Simulation summary

## antifluorite K2O [Fm-3m, No. 225]
the study of doping limits (r2SCAN, against HSE06's band edges) results
n-type doping limit below the conduction-band bottom: 0.43 eV

## ordered LaI0.5Cl2.5 [Pm, No. 6]
the study of doping limits (r2SCAN+rVV10, against HSE06's band edges) results
n-type doping limit below the conduction-band bottom: -0.24 eV
p-type doping limit above the valence-band top: 1.09 eV

## wurtz-stannite Cu2MgSiSe4
the study of doping limits (r2SCAN+rVV10, against HSE06's band edges) results
n-type doping limit below the conduction-band bottom: 1.381 eV
p-type doping limit above the valence-band top: 0.01 eV

## Ga4TiO8 [C2/m, No. 12]
the study of doping limits (r2SCAN, against HSE06's band edges) results
n-type doping limit below the conduction-band bottom: 0.25 eV
p-type doping limit above the valence-band top: 2.15 eV
lower doping limit: 0.25 eV

## HoH2I [R-3m, No. 166]
the study of doping limits (r2SCAN+rVV10, against HSE06's band edges) results
n-type doping limit below the conduction-band bottom: -0.24 eV
p-type doping limit above the valence-band top: 0.54 eV

## Cd3TeS2 [Cc, No. 9]
the study of doping limits (r2SCAN+rVV10, against HSE06's band edges) results
n-type doping limit below the conduction-band bottom: -0.631 eV
p-type doping limit above the valence-band top: -0.06 eV

## Ca2Cu2HfS5 [C2/m, No. 12]
the study of doping limits (r2SCAN+rVV10, against HSE06's band edges) results
n-type doping limit below the conduction-band bottom: -0.04 eV
p-type doping limit above the valence-band top: 0.24 eV

## ordered Hg0.2Cd0.8Se [P3m1, No. 156]
the study of doping limits (r2SCAN+rVV10, against HSE06's band edges) results
n-type doping limit below the conduction-band bottom: -0.50 eV
p-type doping limit above the valence-band top: -0.11 eV